DFT results

Within WC, MnP-type iridium monosilicide in Pnma is found to have a density of states within about 0.2 eV of the Fermi level of 0.400 states/eV per atom.

the AuGa(100) surface in Pnma (film thickness 9.3 Å) was studied in r2SCAN, where its density of states within about 0.2 eV of the Fermi level equals 0.359 states/eV per atom.

Within PBE, the Si3CSn2(010) surface in Imm2 (film thickness 11.8 Å) (remark: doubtful) is found to have a density of states within about 0.2 eV of the Fermi level of 0.224 states/eV per atom.

Within PBE, WRuO4 in Cmmm is found to have a density of states within about 0.2 eV of the Fermi level of 0.477 states/eV per atom, a shear modulus (Hill average) of 107.9 GPa and a Young's modulus (Hill average) of 282.9 GPa.

Within PBEsol, the NbRu3Al2(010) surface in Cmmm (film thickness 19.1 Å) is found to have a density of states within about 0.2 eV of the Fermi level of 0.452 states/eV per atom.

Within PBEsol, the (110) surface of rock-salt ScS in Fm-3m (7.3 Å film) is found to have a density of states within about 0.2 eV of the Fermi level of 0.575 states/eV per atom.

The (11-20) surface of MgZr in R-3m (6.1 Å film) was studied in PBEsol, where its density of states within about 0.2 eV of the Fermi level equals 1.163 states/eV per atom.

the dhcp palladium(0001) surface (film thickness 4.5 Å) was studied in PBE, where its density of states within about 0.2 eV of the Fermi level equals 2.424 states/eV per atom.

the VTaC2(10-10) surface in R-3m (film thickness 3.6 Å) was studied in LDA, where its density of states within about 0.2 eV of the Fermi level equals 0.608 states/eV per atom.

A (100) slab of TaGa2Al (roughly 8 Å in thickness, outermost Al sites occupied by Sn) was studied in PBEsol, where its density of states within about 0.2 eV of the Fermi level equals 0.366 states/eV per atom.

Within PBEsol, CaGa2 in P63/mmc is found to have a density of states within about 0.2 eV of the Fermi level of 0.126 states/eV per atom.

the body-centered cubic potassium metal(110) surface (film thickness 14.8 Å) was studied in PBE, where its density of states within about 0.2 eV of the Fermi level equals 0.824 states/eV per atom.